- monoclinic Cu₃Pd₃In₂SnSb [Pm]: r²SCAN mean interatomic distance between copper and its 11 nearest neighbouring atoms 2.798 angstrom, mean interatomic distance between palladium and its 11 nearest neighbouring atoms 2.820 angstrom